Simulation summary

Q: What does ωB97M-V//r2SCAN+rVV10 give for the reaction Sn* + 4 F* + HNMe2(g) → Sn vacancy + SnF3(NMe2)(g) + HF(g) at a top Sn atom (originally bonded to 5 O and 1 F) on surface-fluorinated rutile-type SnO2(110) with an areal F density of 9.3 nm⁻² (1.29 nm² slab cell) (remark: r2SCAN+rVV10 missed its lab check on which materials etch; sensitive to the slab's thickness)?
A: The energy of the overall reaction per atom removed is 6.27 eV.

Task: estimate the r²SCAN result for a pair made of zirconium at the silicon position and an oxygen vacancy in alpha-quartz silicon(IV) oxide (P3_221) (net magnetization 1 μB (q = +1), 0 μB (q = 0)) (remark: one charge is never the lowest (negative U); such values missed their lab check).
Answer: relaxation energy in charge state +1, from the equilibrium geometry of charge state 0 1.35 eV, S (q = +1, from the q = 0 geometry) 30, effective vibrational energy ħΩ of the charge +1 state along the +1/0 configuration coordinate 37 meV, relaxation energy in charge state 0, from the equilibrium geometry of charge state +1 1.51 eV, S (q = 0, from the q = +1 geometry) 28 and effective vibrational energy ħΩ of the charge 0 state along the +1/0 configuration coordinate 46 meV

Q: What does B2GP-PLYP-D3(BJ)//ωB97X-D3(BJ) give for dissociative electron capture by gaseous Cr(CO)5(PF3) to form the Cr(CO)5⁻ anion and neutral PF3 (remark: not checked against measurements; spin-contaminated)?
A: The reaction threshold energy from thermochemistry at 0 K is 0.27 eV.

Task: estimate the harmonic transition-state theory on optB88-vdW//rev-vdW-DF2 result for *SiCl3N(C(CH3)(NCH3))(CH3) → *SiCl2N(C(CH3)(NCH3))(CH3) + *Cl on CoSi2(110) (Co/Si-term.) (remark: the same calculation in rev-vdW-DF2 missed its lab check on barriers; a lower, chelated state may have been missed; the saddle is mainly another motion than the bond's breaking).
Answer: log10 of the forward rate constant in s⁻¹ at 200 °C 6.6, log10 of the forward rate constant in s⁻¹ at 300 °C 7.5 and log10 of the forward rate constant in s⁻¹ at 400 °C 8.1

Q: What does HSE give for H_i near the Al2O3/InP(001) interface with In termination (0.7 Å into the amorphous Al2O3 from interface 2, the lower cation-terminated (001) face of InP against Al2O3, bonded to 1 O at charge +1, bonded to 1 In at charge -1) (remark: one site in one model; the H stays a proton, with its electrons on the stack's own atoms)?
A: The total spin magnetic moment (q = 0) is 1 μB, the closest-neighbor bond length of the H atom, to O, charge state 0 is 0.974 Å, the atomic charge of H in the intrinsic atomic orbital basis, charge state 0 is 0.39 e and the largest Hirshfeld atomic magnetic moment, on In, in charge state 0 is 0.32 μB.

Q: What does rev-vdW-DF2//r2SCAN+rVV10 give for the reaction Hf-N-H* + TaCl5 → Hf-N-TaCl4* + HCl (next cycle's ligand exchange; following N-H* + HfCl4 → N-HfCl3* + HCl and then N-HfCl3* + NH3 → N-HfCl2(NH2)* + HCl and then N-HfCl2(NH2)* + NH3 → N-HfCl(NH2)2* + HCl and then N-HfCl(NH2)2* + NH3 → N-Hf(NH2)3* + HCl; the grafted Hf is bonded to one N and two NH2 of the surface) on β-Si3N4(0001) terminated with 6.0 NH2 and 6.0 NH groups per nm² (in-plane supercell area 1.50 nm²) (remark: r2SCAN+rVV10 missed its lab check on barriers; a higher saddle may lie on the way; other bonds change too; the path ends above the lowest product, and the step's own rise may be far lower)?
A: The E_a,overall incl. desorption (largest energy increase from any state to a later one) is 1.62 eV.

Task: estimate the B3LYP-D4/C-PCM result for the Sn(OH)3-OSn(OH)3 cluster model of SnO2 at the first transition state of tin–oxygen bond scission by HF2⁻ in water (3 further explicit waters, etchant at 1 mol/L, a path on which the metal first binds the new group; at this point: Sn-F forms and H transfer).
Answer: magnitude of the imaginary frequency ν‡ 83 1/cm, length of the forming Sn–F bond 2.490 Å and angle of the bond being formed to the leaving-group bond 109 °

Q: What does GGA-PBEsol give for the band of the bend of CH bonded to two C and Ru (the 4th highest in wavenumber of 5 such; 4 modes per cell) at the reacting site after the step Si-H* + Ru(EtCp)(dmpd) → Si-Ru(EtCp)* + Hdmpd (dmpd = 2,4-dimethylpentadienyl) on (2×1)-reconstructed Si(100) surface with each dimer atom capped by a single H (1.2 nm² per periodic cell) (remark: not checked against measurements; the product may have lower forms)?
A: The out-of-plane IR intensity per cell is 4.2 km/mol.

Q: What does RPA on r2SCAN's orbitals give for silver interstitial in amorphous La2Si2O7 (charge state +1, averaged over cells) (remark: not checked against measurements; a learned potential made the glass; from 1 of 2 cells)?
A: The shift relative to r2SCAN in the migration barrier over 10 Å from the lowest site is 0.06 eV.

Task: estimate the DD-r2SCAN result for interstitial arsenic in gallium monoarsenide (μ_tot(q = 0) = 1 μB, μ_tot(q = -1) = 0 μB, q = 0 in a metastable atomic configuration) (remark: other motions may carry the capture; such barriers missed their lab check, and real ones can be far lower).
Answer: Marcus barrier for electron capture in charge state 0 0.01 eV and Marcus activation energy for hole capture by the defect in charge state -1 0.31 eV

Q: What does r2SCAN on PBEsol geometries give for Ga on Nb's site at the 1/2⟨111⟩ screw dislocation in columbium (Im-3m) (b = 1/2⟨111⟩, line direction ⟨111⟩, defect spacing of 8.5 Å along the line) (remark: this method missed its lab check in other metals)?
A: The binding energy to the dislocation (positive = attractive) is 0.12 eV.

Task: estimate the ωB97M-V//ωB97X-D3(BJ) result for the reactant complex of the gas-phase abstraction Co(acac)2 + Cl → Co(CH3C(O)CHC(CH2)O)(acac) + HCl (quintet; acac: acetylacetonate) (remark: not checked against measurements).
Answer: H − H(separated reactants) at 298 K -109.9 kJ mol⁻¹

Task: estimate the HSE06 on r2SCAN geometries result for an O atom (bonded to 3 In; 3.86 Å from the defect) at an O vacancy holding two H (charge +2; as one H on metal and a hydroxyl; the missing O was bonded to 2 In and 2 Zn; nearest metals Zn at 2.2 Å, In at 2.2 Å, Zn at 2.3 Å, In at 2.6 Å and In at 2.9 Å) in amorphous indium zinc oxide with an atomic In:Zn ratio of 2:1 (remark: such values missed their lab check; a learned potential made the glass; includes a lasting rearrangement of the glass).
Answer: C_Q(¹⁷O) 4.98 MHz

Task: estimate the RPBE on PBEsol geometries result for Pt on Ag's site at the 1/2⟨110⟩ edge dislocation in metallic silver (Fm-3m) (slip vector 1/2⟨110⟩ on (111), line sense along ⟨112⟩, one defect per 9.9 Å of dislocation length) (remark: the same calculation in r2SCAN missed its lab check).
Answer: binding energy to the dislocation (positive = attractive) 0.03 eV

Q: What does PBEsol on r2SCAN geometries give for K on Ti's site in TiSi (Pnma) (remark: not checked against measurements)?
A: The dissolution energy of K with elemental bulk K and Ti as reference states is 6.00 eV.

Q: What does LAK ΔSCF on r2SCAN geometries give for an O atom (of a hydroxyl; neighbours Ga at 1.84 Å (which has 4 O), In at 2.15 Å (6 O); H at 0.987 Å; 0.99 Å from the defect) at interstitial H (charge +1; as a hydroxyl; nearest metals Ga at 2.2 Å, Ga at 2.5 Å, In at 2.6 Å, Ga at 2.8 Å and Ga at 3.0 Å) in amorphous indium gallium oxide with an atomic In:Ga ratio of 1:5 (remark: a learned potential made the glass; without the cell's charged background, about 0.2 eV higher per unit of positive charge)?
A: The oxygen 1s core-level binding energy minus its mean value in the film without defects is 1.53 eV.

Q: What does harmonic transition-state theory on RPBE//rev-vdW-DF2 give for the reaction C2H6* → 2 CH3* on Sc/Si-terminated ScSi(010) (axes c < a < b)?
A: The log10 of the forward rate constant in s⁻¹ at 200 °C is -11.6, the log10 of the forward rate constant in s⁻¹ at 300 °C is -7.5, the log10 of the forward rate constant in s⁻¹ at 400 °C is -4.5, the log10 k_b (s⁻¹ per site, unit coverages) at 300 °C is -8.4 and the log10 of the reaction probability per incident gas molecule at 300 °C is -22.9.

Task: estimate the r²SCAN result for tetragonal (P42/nmc) HfO2 with Sc on 9.38% of the cation sites and V on 9.38% of the cation sites (stress-free, one quasi-random Hf26Sc3V3O64 cell) (remark: the same calculation in r2SCAN+rVV10 missed its lab check; the tetragonal cell is distorted, and is tetragonal only on average).
Answer: energy relative to the polar o-phase (Pca2_1) -4.6 meV per formula unit

Q: What does HSE give for copper at the cadmium position in ordered Mg0.75Cd0.25Te (P-43m) (ordered alloy) (remark: spin-orbit coupling matters here, and is left out; less sure for a partly filled d or f shell; the host's gap may be too narrow; this method missed its lab check)?
A: The acceptor level (0/−1) above E_v is 0.69 eV and the acceptor level (0/−1) below E_c is 2.07 eV.

Q: What does HSE06 on r2SCAN geometries give for an O atom (bonded to 2 In and 2 Zn; 3.87 Å from the defect) at an O vacancy (charge 0; the missing O was bonded to 1 In and 3 Zn; nearest metals Zn at 1.8 Å, Zn at 1.9 Å, In at 2.2 Å, Zn at 2.8 Å and Zn at 3.4 Å) in amorphous indium zinc oxide with an atomic In:Zn ratio of 1:3 (remark: such values missed their lab check; a learned potential made the glass)?
A: The C_Q(¹⁷O) is 1.53 MHz.

Q: What does LAK on r2SCAN geometries give for a Ga atom (bonded to 4 O; 3.25 Å from the defect) at an O vacancy holding one H (charge -1; as H on metal; the missing O was bonded to 1 In and 2 Ga; nearest metals In at 1.7 Å, Ga at 1.9 Å, Ga at 1.9 Å, Ga at 3.2 Å and Ga at 3.6 Å) in amorphous In-Ga-Zn oxide (In:Ga:Zn = 1:4:1) (remark: such values missed their lab check; a learned potential made the glass; metals trap two of the electrons, and in HSE06 such forms are almost never as stable as charge +1)?
A: The ⁷¹Ga quadrupolar coupling constant C_Q is 11.8 MHz.

Task: estimate the result of a mean-field microkinetic model on optB88-vdW//rev-vdW-DF2 (worse than guessing on published processes) for two-step iridium thermal ALD on an Ir(111) substrate with an Ir(hfacac)(CO)2–SiH4 pulse sequence (doses: 10 Pa for 2 s then 100 Pa for 10 s, with 5 s purges, hfac: hexafluoroacetylacetonate) (remark: this model missed its lab check; the model has no sink for the precursor's carbon, so any that stays limits growth; no growth of Ir, with solid SiO2 favoured; that may be false, as this functional puts deposition too far uphill).
Answer: net GPC (Ir, 100 °C) 0.00 atoms/nm², net GPC (Ir, 200 °C) 0.00 atoms/nm² and net GPC (Ir, 300 °C) 0.00 atoms/nm²

Task: estimate the r²SCAN result for Hf0.5Zr0.5O2 (polar orthorhombic Pca2₁) doped with Lu on 6.25% of the cation sublattice and charge-balanced by vacancies on 1.56% of O sites ((111)-oriented film at +2% epitaxial strain, biaxial, one Hf15Zr15Lu2O63 special quasirandom structure, uniform switching through the Pbcm phase, oxygen ions passing through the cation planes) (remark: not checked against measurements).
Answer: ferroelectric switching energy barrier 173.8 meV per formula unit, ΔE between final and initial polarization states, E_final − E_initial, with dopants kept on their original sites -3.4 meV per formula unit and spontaneous polarisation along c, taken as half the switched charge 71.2 μC cm⁻²

Task: estimate the ωB97M-V//ωB97X-D3(BJ) result for gaseous PtCp(OH)3.
Answer: ground-state spin multiplicity (2S+1) 1

Q: What does RPBE//rev-vdW-DF2 give for the reaction Al(N(CH3)2)3* → Al(N(CH3)2)2* + N(CH3)2* on Al/Sc-terminated Al3Sc(111) precovered with 2.0 (MeCp) per nm² (slab cell with a surface area of 2.03 nm²) (remark: the surface itself rearranges; the reactant is unbound in this method, so this means little)?
A: The forward barrier E_a,fwd, referenced to the adsorbed reactant is 0.46 eV.

Task: estimate the LAK on r2SCAN geometries result for an O atom (neighbours Ga at 1.85 Å (which has 4 O), Ga at 1.89 Å (4 O), Ga at 1.98 Å (5 O), In at 2.49 Å (6 O); 2.43 Å from the defect) at an O vacancy (charge +2; the missing O was bonded to 1 In, 2 Ga and 1 Zn; nearest metals In at 2.0 Å, Ga at 2.3 Å, Zn at 2.4 Å, Ga at 2.4 Å and In at 2.7 Å) in amorphous InGaZnO_x (In/Ga/Zn molar ratio 1/3/2) (remark: such values missed their lab check; a learned potential made the glass; includes a lasting rearrangement of the glass).
Answer: C_Q(¹⁷O) 3.53 MHz and asymmetry parameter η of the electric field gradient tensor 0.32

Q: What does GGA-PBEsol give for the band of the skeletal bend at N bonded to two C and two Ru (mixed with the Hf-N stretch of N bonded to two C and Hf; motion of the slab's own bonds; the lower in wavenumber of 2 such; one mode per cell) at the reacting site after the step Hf(NMe2)4 → Hf(NMe2)3* + NMe2* on Ru(0001), with a quarter layer of O in hcp hollows (2×2) (1.0 nm² cell) (remark: such values missed their lab check in r2SCAN+rVV10; the product may have lower forms)?
A: The harmonic frequency is 301 1/cm.

Q: What does r2SCAN+rVV10 with HSE06 band edges give for a gold interstitial defect in 1T-hafnium(IV) sulfide (P-3m1) (remark: a lower state may be missing; a charge may not be stable)?
A: The ZPL (e⁻ capture at q = +2) is 1.32 eV, the E_rel (e⁻ capture at q = +2) is 0.35 eV, the average phonon energy for electron capture in charge state +2 is 28 meV, the classical electron capture barrier ΔE_b (initial charge +2) is 0.67 eV and the emission FWHM at room temperature for electron capture in charge state +2 is 0.33 eV.

Task: estimate the r2SCAN+rVV10 result for the reaction H2(g) + Cl* → H* + HCl(g) (exchange with a surface group; the molecule's H atom bonds to the surface group's Cl atom, and the rest of the molecule stays on the surface) at a surface Ga atom on otherwise clean GaP(001)-2×4 with mixed dimers (a neighbouring P bears H, 2.36 nm² cell) (remark: not checked against measurements).
Answer: pre-reaction adsorption energy (negative = energetically favorable) -0.04 eV, ΔE from infinitely separated reactants to infinitely separated products 1.13 eV, reaction energy from isolated reactants to adsorbed products (before desorption) 0.82 eV and ΔE for desorption of the volatile product 0.31 eV

Q: What does HSE06 on r2SCAN geometries give for a Zn atom (bonded to 4 O; 3.10 Å from the defect) at an O vacancy with one H 2.8 Å away (charge -1; as H on metal; the missing O was bonded to 1 Ga and 2 Zn; the metals nearest to the vacant site are Zn at 1.5 Å, Ga at 1.6 Å, Zn at 1.9 Å, Zn at 3.2 Å and Zn at 3.5 Å) in amorphous gallium zinc oxide with an atomic Ga:Zn ratio of 1:5 (remark: such values missed their lab check; a learned potential made the glass; metals trap two of the electrons, and in HSE06 such forms are almost never as stable as charge +1)?
A: The ⁶⁷Zn quadrupole coupling C_Q (eQV_zz/h) is -18.1 MHz.

Q: What does HSE give for a pair made of arsenic at the nitrogen position and manganese at the gallium position in gallium mononitride (charge 0, spin 2, about C3v symmetry, nucleus: N with 3 Ga at 1.92 to 1.93 Å and 1 Mn at 1.99 Å, 1.99 Å from the atom with the most spin, mean of 3 alike)?
A: The ¹⁴N Fermi contact hyperfine constant is 0.20 MHz, the dipolar hyperfine coupling T of ¹⁴N (A∥ = A_iso + 2T) is -0.37 MHz, the ¹⁴N nuclear quadrupole coupling constant is -1.20 MHz, the η_Q is 0.29, the Voronoi atomic spin population ρ is 0.041 electrons and the p contribution to the site's PAW-sphere spin magnetisation is 0.005 electrons.

Task: estimate the r²SCAN result for an O atom (bonded to 2 In and 2 Zn; 3.80 Å from the defect) at interstitial H (charge +1; as a hydroxyl; nearest metals Zn at 2.5 Å, In at 2.6 Å, Zn at 2.6 Å, Zn at 2.6 Å and In at 3.0 Å) in amorphous indium zinc oxide with an atomic In:Zn ratio of 1:2 (remark: not checked against measurements; a learned potential made the glass; includes a lasting rearrangement of the glass; without the cell's charged background, about 0.2 eV higher per unit of positive charge; with the core hole its sign may differ).
Answer: initial-state O 1s core-level binding energy shift relative to the O average in the defect-free film 0.01 eV and O 1s binding energy shift in the initial-state approximation, relative to the same atom without the defect 0.35 eV